Simulation summary

When the point defect Mo_Ga in beta-Ga₂O₃ (space group C2/m) (tetrahedral Ga site, charge +1, 2 unpaired electrons) is calculated with HSE06, the d_NN(Mo–O) is 1.85 Å, the k_stretch(Mo–O) for the nearest O is 19.2 eV/Å², the 2nd to 4th shortest Mo–O interatomic distance is 1.92 Å and the radial force constant k_r between Mo and each of the 2nd to 4th closest neighbouring O atoms is 14.9 eV/Å².